Calculated properties

Bi4Au3Nd3 [I-43d, cubic], (321) surface plane / r²SCAN+rVV10 (remark: may be polar) / surface energy per unit area 1.1 J m-2
Tl2SiSe3 [P-1, triclinic], (010) surface plane / r2SCAN / surface energy per unit area 0.1 J m-2
ZrHf2N4 [C2/m, monoclinic], (101) surface plane / r2SCAN / surface energy per unit area 1.4 J m-2
PtMg2Sc [Fm-3m, cubic], (331) surface plane / r2SCAN (remark: perhaps lowered by a distortion) / surface energy per unit area 0.9 J m-2
CsKCl2O8 [P2_1/m, monoclinic], (001) surface plane / r2SCAN / surface energy per unit area 0.1 J m-2
Ti7HfO16 [P1, triclinic], (01-1) surface plane / r2SCAN / surface energy per unit area 1.2 J m-2
FeMnCaGe2 [I-4m2, tetragonal], (103) surface plane / r2SCAN / surface energy per unit area 1.0 J m-2
PdHf15C8N8 [P1, triclinic], (010) surface plane / r2SCAN / surface energy per unit area 1.9 J m-2
AlNi2Lu2 [Immm, orthorhombic], (001) surface plane, no spin / r²SCAN+rVV10 / surface energy per unit area 1.6 J m-2
GaZr3C [Cmcm, orthorhombic], (130) surface plane / r2SCAN / surface energy per unit area 1.9 J m-2
AlGaHf4C2 [P-6m2, hexagonal], (10-11) surface plane / PBEsol / surface energy per unit area 2.3 J m-2
Al2LiTe3I [Cm, monoclinic], (001) surface plane / r²SCAN+rVV10 (remark: may be polar) / surface energy per unit area 0.4 J m-2
TiMo7 [P4/mmm], (001) surface / r2SCAN / surface energy per unit area 3.4 J m-2
Nb12CoBi3O36 [P1, triclinic], (011) surface plane / r2SCAN (remark: perhaps lowered by a distortion) / surface energy per unit area 0.8 J m-2
Mo3GdBaKO12 [C2, monoclinic], (100) surface plane / r2SCAN / surface energy per unit area 0.6 J m-2
ReHf2N2 [I4/mmm, tetragonal], (001) surface plane / r2SCAN / surface energy per unit area 1.5 J m-2
AcSiSe3 [P21/c], (10-1) surface / r²SCAN+rVV10 / surface energy per unit area 0.6 J m-2
Bi3TiLa [Pbcm, orthorhombic], (010) surface plane / r²SCAN+rVV10 / surface energy per unit area 0.8 J m-2
NiHoGe3 [Cmmm, orthorhombic], (100) surface plane, no spin / r2SCAN / surface energy per unit area 1.2 J m-2
GaKSb4 [Pnma, orthorhombic], (103) surface plane / r²SCAN+rVV10 / surface energy per unit area 0.6 J m-2
zircon-type lutetium orthovanadate, (101) surface plane / r²SCAN+rVV10 / surface energy per unit area 1.2 J m-2
GaNi3Nb2 [P6_3/mmc, hexagonal], (20-21) surface plane / r2SCAN / surface energy per unit area 2.4 J m-2
AlMg2Tm3 [P-3m1, trigonal], (10-14) surface plane / r2SCAN / surface energy per unit area 1.3 J m-2
PdTbGe [Imm2, orthorhombic], (051) surface plane / r2SCAN / surface energy per unit area 1.4 J m-2
Ba3Ta4O12 [Im-3m], (310) surface / r2SCAN / surface energy per unit area 1.3 J m-2
kesterite Cu2ZnSnSe4 [I-4], (112) surface / r2SCAN / surface energy per unit area 0.5 J m-2
wurtzite-derived cadmium germanium nitride, (210) surface plane / r²SCAN+rVV10 / surface energy per unit area 1.8 J m-2
CuHf2Si2 [C2/m, monoclinic], (20-1) surface plane / r2SCAN / surface energy per unit area 1.9 J m-2
Fe3Ni4 [I4/mmm], (107) surface / r2SCAN / surface energy per unit area 2.2 J m-2
SnHg2SiAs4 [I-4, tetragonal], (102) surface plane / r²SCAN+rVV10 / surface energy per unit area 0.7 J m-2
CoFe5 [Cmmm, orthorhombic], (151) surface plane / r2SCAN / surface energy per unit area 2.8 J m-2
InTiHfN [P-3m1, trigonal], (10-10) surface plane / r²SCAN+rVV10 / surface energy per unit area 1.8 J m-2